Simulation summary

| compound | space group | theory | result |
|---|---|---|---|
| Ba2Fe2O5 | C2 | r²SCAN | calculated band gap 2.21 eV |
| Ta4CN3 | R3m | r²SCAN | net moment 0.00 μB/atom |
| Zn(OH)2·H2O | Fdd2 | r2SCAN+rVV10 | density 2.78 g/cm³; energy above competing phases 12 meV/atom; cohesive energy 3.65 eV/atom |
| CoVCl4 | Cmcm | r2SCAN+rVV10 | net moment 0.00 μB/atom |
| SrBiI | P4/nmm | r²SCAN | net moment 0.00 μB/atom |
| K4CaU3O12 | Im-3m | HSE06 | calculated band gap 4.04 eV |
| TiMnAu | P4/nmm | r²SCAN | volume 16.2 Å³/atom |
| spinel ZnGa2O4 | Fd-3m | HSE06 | calculated band gap 4.40 eV |
| Rb2Pd3Se4 | Fmmm | PBE | energy of formation -0.73 eV/atom |
| KNa2Cl7 | I4/mmm | r2SCAN+rVV10 | energy of formation -1.32 eV/atom |
| InGeTe3 | R-3 | r2SCAN+rVV10 | volume 31.9 Å³/atom |
| MgFeInTe4 | P3m1 | HSE06 | calculated least direct gap 1.15 eV |
| Hf2Ta2O9 | P-1 | r²SCAN | volume 11.6 Å³/atom |
| Cr3VO6 | R3 | r2SCAN+U | shear modulus 99 GPa; Young's modulus 259 GPa |
| Cu2SiSe3 | Cc | r²SCAN | calculated least direct gap 0.69 eV |
| Co3Al3Si4 | Im-3m | r²SCAN | energy of formation -0.35 eV/atom |